First-principles data

tolbachite (copper dichloride) (C2/m, monoclinic), two-dimensional (2D) nanosheet, 1L by PBE+D3(BJ) => CBM depth below vacuum 6.35 eV